Computed values

Sr2Ga3 (space group Cmcm) by HSE06 -> computed band gap 0.00 eV
chromium antimony trisulfide (space group Pnma) by PET-OMat-S (machine-learned potential) -> cell volume per atom 21.0 Å³/atom
BeZn2SSe2(100) surface (space group Imm2), 7.6 Å film by HSE06 -> surface energy γ 0.35 J/m^2
Al2NP (space group Cm), (010) surface, 8.7 Å film by HISS (remark: doubtful: it includes the strain energy of another functional's geometry) -> surface energy γ 0.99 J/m^2